Q: What does HSE06 give for Pb₂CSn (#40) (ε_biax = +1% in the (001) plane)?
A: The average DOS within approximately ±0.2 eV of the Fermi level is 0.276 states/eV per atom.

Task: estimate the r2SCAN result for FeCo3B4 (Pmm2).
Answer: average DOS within approximately ±0.2 eV of the Fermi level 0.333 states/eV per atom, spin polarisation in the vicinity of the Fermi level 18.55 % and maximum site-projected spin moment 1.304 μ_B

Task: estimate the PBEsol result for CrPd₆Au₂ (#12).
Answer: average DOS within approximately ±0.2 eV of the Fermi level 1.248 states/eV per atom, spin polarisation in the vicinity of the Fermi level 42.82 % and maximum site-projected spin moment 2.945 μ_B

Q: What does HSE06+D3(BJ) give for Zr₂VS₄Se₂ (#156) (under 4 GPa)?
A: The average DOS within approximately ±0.2 eV of the Fermi level is 0.082 states/eV per atom, the spin polarisation in the vicinity of the Fermi level is 29.52 % and the maximum site-projected spin moment is 1.357 μ_B.

Task: estimate the optB88-vdW result for HfTaSeTe₃ (#6) (+2% biaxial strain parallel to (001), zero out-of-plane strain).
Answer: average DOS within approximately ±0.2 eV of the Fermi level 0.486 states/eV per atom

Q: What does r2SCAN give for NpRh2Ge2 (I4/mmm) (+1.5% uniaxial strain along [001])?
A: The average DOS within approximately ±0.2 eV of the Fermi level is 0.487 states/eV per atom, the spin polarisation in the vicinity of the Fermi level is 14.97 %, the maximum site-projected spin moment is 3.973 μ_B, the strain-induced change in total energy is 1.691 meV per atom and the stress along the uniaxial loading direction (positive for tension) is 2.066 GPa.

Task: estimate the r2SCAN result for Pb₄SiC₃ (#187).
Answer: average DOS within approximately ±0.2 eV of the Fermi level 0.414 states/eV per atom

Q: What does LDA give for 1T-palladium diselenide (#164) (shear strain of +3.6% between the [0001] and [1-100] directions)?
A: The average DOS within approximately ±0.2 eV of the Fermi level is 0.406 states/eV per atom, the mean Fermi velocity ⟨vF⟩ is 5.886 10⁵ m/s, the strain-induced change in total energy is 2.216 meV per atom and the shearing stress (τ) is 1.197 GPa.

Q: What does LDA (VWN) give for Ti₂CrIr₂NiIn₂ (#115)?
A: The average DOS within approximately ±0.2 eV of the Fermi level is 0.604 states/eV per atom, the spin polarisation in the vicinity of the Fermi level is -32.73 % and the maximum site-projected spin moment is 1.491 μ_B.

Task: estimate the OFR2 result for TiRhPdGa (F-43m).
Answer: average DOS within approximately ±0.2 eV of the Fermi level 0.813 states/eV per atom and mean Fermi velocity ⟨vF⟩ 2.841 10⁵ m/s

Task: estimate the HSEsol result for purple plague (AuAl₂).
Answer: average DOS within approximately ±0.2 eV of the Fermi level 0.260 states/eV per atom and mean Fermi velocity ⟨vF⟩ 12.79 10⁵ m/s

Q: What does HSE06 give for Ba₂Ag₄InSi₃ (#115)?
A: The average DOS within approximately ±0.2 eV of the Fermi level is 0.414 states/eV per atom.

Q: What does HSE06 give for Ti₂Nb₂MoNi (#99) (ε_biax = -1.5% in the (110) plane)?
A: The average DOS within approximately ±0.2 eV of the Fermi level is 0.752 states/eV per atom.

Task: estimate the BLYP result for Rh₅Al₃ (#65) (ε_biax = +1% in the (010) plane).
Answer: average DOS within approximately ±0.2 eV of the Fermi level 0.626 states/eV per atom

Task: estimate the SG4 result for NiAg2CuSn4 (C2/m).
Answer: average DOS within approximately ±0.2 eV of the Fermi level 0.358 states/eV per atom

Q: What does MGGAC give for V3Se2Te4 (P3m1) (spins ferromagnetic)?
A: The average DOS within approximately ±0.2 eV of the Fermi level is 0.213 states/eV per atom, the spin polarisation in the vicinity of the Fermi level is 45.67 % and the maximum site-projected spin moment is 1.358 μ_B.